First-principles data

Q: What does r2SCAN meta-GGA give for Ti occupying Ru sites at the coincidence-lattice interface of RuAl(110) against Si-terminated SiC(111) of the 3C polytype (most stable site, solute coverage 1 atom per 1.64 nm², 13:20 coincidence cell, 16.1° rotation, SiC strained 0.8% and -1.3%) (remark: an idealized interface, with no sites tried inside the SiC; the host has moments that may be an artifact)?
A: The Ti solute Voronoi volume is 15.0 Å3.